When a thin film exposing the (110) face of GaFeV (thickness ≈ 10 Å, In substituted for the outermost Ga) is calculated with r²SCAN (remark: doubtful), the net magnetization is 0.05 μB/atom.
When a Ga_Si center in W2Si (Fddd) (1 out of 12) is calculated with HSE06, the density of states within about 0.4 eV of the Fermi energy is 0.371 states/eV per atom.
We ran r²SCAN on the (100) surface of Ti6CN2O3 (C2/m) (6.4 Å film) and found that its calculated VBM–CBM gap is 0.00 eV.
When silver thioarsenate (Pmn21) is calculated with HSE06, the calculated largest Eg near the Fermi energy is 1.652 eV and the calculated HOMO-LUMO energy gap ΔEHL is 1.652 eV.
We ran PBEsol on CuTaTi (P4/nmm) and found that its B0 is 162 GPa.
When a V_As× center in CsAsH (C2/m) (supercell size: 54 atoms, reference: pure elements) is calculated with PBEsol, the E_f is 1.79 eV.
When a Si_Sn center (site 3 of 3) in Sn3Ge4 (P-1) (1 out of 12) is calculated with r²SCAN, the density of states within about 0.4 eV of the Fermi energy is 0.049 states/eV per atom.
We ran DD-RSH-CAM on a Sn_Pb center in PbIn2Cl2Br2 (P-1) (1 out of 5) and found that its calculated largest Eg near the Fermi energy is 2.961 eV and its calculated HOMO-LUMO energy gap ΔEHL is 2.961 eV.
When a C_i× center in Cr6ZrP4 (P-6m2) (calculated in a cell of 33 atoms) is calculated with r²SCAN, the maximum atomic displacement in the host lattice is 0.218 Å.
We ran HSE06 on the (100) surface of PbCd4Te5 (Imm2) (9.2 Å film) and found that its ionization potential (IP) is 5.34 eV.
We ran PBEsol on Ag2SiTe3(0 1 0) surface (Cmc21) (11.4 Å thick film) and found that its electron affinity is 4.33 eV.
When a Zr_Nb× center in Nb2ZrP (Cmcm) (supercell size: 24 atoms, reference: pure elements) is calculated with HSE06 (remark: doubtful: it includes the strain energy of another functional's geometry), the E_f is 0.24 eV.